DFT results

* a free-standing (-111) film of 6 cation layers cut from monoclinic (P21/c) Hf0.5Zr0.5O2, Hf and Zr in alternate planes, with 2 H2O taken up on each face per 44 Å² cell: r²SCAN+rVV10 (remark: not checked against measurements; sensitive to the arrangement of H; the k-mesh can miss a band edge) ionisation potential referenced to the higher of the two faces' vacuum levels 6.58 eV, ionization energy (IE) on the side with the lower vacuum energy 6.54 eV, χ (face with higher E_vac) 2.27 eV, electron affinity relative to the lower of the film's two vacuum levels 2.23 eV, computed bandgap energy (counting any surface states) 4.31 eV
* polar o-phase (Pca21) ZrO2 (001) film with 2 layers of metal ions and vacuum on both sides, P ∥ c, 2 H2O(ads) per face, 27 Å² cell: one-shot HSE06 on r²SCAN+rVV10 orbitals and geometries (remark: not checked against measurements; it may have no barrier to the lower form; sensitive to the arrangement of H; only metastable; the k-mesh can miss a band edge) ionisation energy of the positively polarised face 6.36 eV, E_vac − E_VBM at the negative polar surface 6.62 eV, EA (positive polar face) 0.66 eV, EA (negative polar face) 0.92 eV, computed bandgap energy (counting any surface states) 5.70 eV